Relaxed structures from a DFT study of the aqueous cleavage of the Si-Si bond of SiF3-SiH2CH3 (a cluster model of carbon-doped silicon) by water; 3 further explicit waters

They can include metastable forms and fragments. Learned potentials proposed many of the starting structures.

The reactants' complex (1 C, 3 F, 13 H, 4 O and 2 Si atoms, singlet), relaxed in B3LYP-D4 in a continuum of water:
23
pbc="F F F"
C -1.373 -1.376 -2.142
Si -0.629 -2.545 -0.891
Si -0.637 -1.587 1.235
F -1.129 -0.061 1.371
F -1.747 -2.349 2.143
F 0.675 -1.749 2.152
O 1.975 1.451 2.019
O 0.193 3.337 1.106
O 0.013 1.988 -1.276
O 1.189 -0.145 -0.088
H -2.39 -1.082 -1.837
H -1.436 -1.872 -3.123
H -0.761 -0.468 -2.244
H -1.434 -3.79 -0.778
H 0.771 -2.923 -1.202
H 1.761 0.797 1.311
H 1.712 1.022 2.847
H 0.857 2.731 1.52
H 0.629 4.202 1.063
H 0.011 2.555 -0.464
H -0.92 1.803 -1.46
H 1.892 -0.522 -0.638
H 0.778 0.582 -0.627

The products' complex (1 C, 3 F, 13 H, 4 O and 2 Si atoms, singlet), relaxed in B3LYP-D4 in a continuum of water:
23
pbc="F F F"
C -0.579 2.062 0.278
Si 1.073 2.334 -0.551
Si 1.08 -1.534 1.301
F 2.765 -1.427 1.37
F 1.149 -3.103 1.765
F -0.632 -1.68 1.178
O 1.116 -1.217 -0.359
O 0.945 -0.357 2.462
O -0.699 -0.949 -2.076
O -2.65 -1.042 -0.504
H -1.384 2.536 -0.307
H -0.801 0.989 0.364
H -0.584 2.499 1.29
H 1.098 1.712 -1.903
H 2.191 1.759 0.24
H 1.343 3.788 -0.722
H 2.002 -1.065 -0.722
H -0.616 -0.073 -2.496
H -3.252 -1.788 -0.659
H -1.584 -0.964 -1.514
H 0.076 -1.049 -1.379
H 0.033 -0.123 2.687
H -2.089 -1.306 0.259

An intermediate (1 C, 3 F, 13 H, 4 O and 2 Si atoms, singlet), relaxed in B3LYP-D4 in a continuum of water:
23
pbc="F F F"
C 2.38 0.079 0.761
Si 1.572 -1.202 -0.346
Si 0.159 -0.359 -2.017
F -0.18 -1.968 -2.554
F 0.684 0.025 -3.532
F 0.454 1.298 -1.547
O -1.585 -1.039 2.226
O -2.19 0.84 0.562
O -0.385 2.647 0.631
O -1.496 -0.081 -1.748
H 2.99 0.778 0.167
H 3.03 -0.398 1.511
H 1.611 0.664 1.291
H 2.617 -2.063 -0.976
H 0.749 -2.125 0.498
H -0.898 -1.608 1.838
H -2.329 -1.634 2.411
H -1.969 0.095 1.227
H -1.506 1.598 0.705
H 0.233 2.567 1.375
H 0.084 2.256 -0.14
H -1.974 0.473 -0.368
H -2.052 -0.844 -1.975

An intermediate (1 C, 3 F, 13 H, 4 O and 2 Si atoms, singlet), relaxed in B3LYP-D4 in a continuum of water:
23
pbc="F F F"
C 2.718 -2.159 -0.864
Si 1.443 -2.009 0.519
Si -0.588 -1.028 -0.169
F -0.326 -1.234 -1.834
F -1.592 -2.371 -0.043
F -1.005 -0.412 1.35
O -2.709 2.148 0.531
O -0.11 2.686 1.308
O 0.418 0.701 -0.419
O -2.119 -0.024 -0.754
H 2.928 -1.168 -1.3
H 3.669 -2.583 -0.503
H 2.337 -2.807 -1.669
H 1.238 -3.376 1.101
H 2.062 -1.218 1.631
H -2.362 0.837 -0.269
H -3.071 2.849 -0.033
H 0.091 2.475 2.234
H 0.324 3.538 1.137
H 0.243 1.442 0.227
H 0.397 1.083 -1.312
H -1.836 2.482 0.841
H -2.149 0.149 -1.709

An intermediate (1 C, 3 F, 13 H, 4 O and 2 Si atoms, singlet), relaxed in B3LYP-D4 in a continuum of water:
23
pbc="F F F"
C -0.022 0.335 3.067
Si 1.408 0.08 1.883
Si 1.061 0.939 -0.269
F -0.495 1.583 0.114
F 1.543 2.442 -0.725
F 2.537 0.286 -0.827
O 1.402 -1.603 -3.146
O -2.203 -0.216 -1.898
O -2.927 0.435 0.632
O 0.278 0.047 -1.54
H 0.204 -0.092 4.058
H -0.932 -0.15 2.68
H -0.236 1.408 3.192
H 2.65 0.7 2.43
H 1.701 -1.377 1.744
H 1.823 -2.35 -2.688
H 2.116 -1.197 -3.665
H -2.613 -0.097 -1.002
H -2.399 -1.129 -2.163
H -2.874 -0.279 1.287
H -2.052 0.873 0.669
H -0.756 -0.04 -1.679
H 0.784 -0.598 -2.154

The products' complex (1 C, 3 F, 13 H, 4 O and 2 Si atoms, singlet), relaxed in B3LYP-D4 in a continuum of water:
23
pbc="F F F"
C -0.387 1.974 1.467
Si -0.956 2.152 -0.305
Si -0.433 -2.062 0.581
F -0.055 -3.649 0.674
F -1.448 -2.354 -0.719
F 0.709 -1.706 1.772
O 2.605 0.239 0.099
O 0.517 -1.086 -0.487
O -1.693 -1.462 1.469
O 0.095 -0.685 -2.959
H -1.25 1.961 2.152
H 0.263 2.819 1.746
H 0.18 1.042 1.609
H -1.688 3.434 -0.494
H 0.198 2.149 -1.243
H 2.38 0.936 0.737
H 3.293 -0.289 0.536
H 0.304 -0.954 -1.486
H 1.371 -0.583 -0.205
H -1.87 1.049 -0.7
H -1.448 -1.137 2.347
H -0.772 -0.277 -3.121
H 0.082 -1.512 -3.469
